First-principles data

r²SCAN+U run on Sr3Hf2VO9 (C2/m) finished: electron band mass = 1.30 m0
r2SCAN run on orthorhombic IrRuFeTa (Pmmm) finished: reflectance at 450 nm = 59 %, reflectance at 550 nm = 56 %, reflectance at 633 nm = 52 %, reflectance at 650 nm = 52 %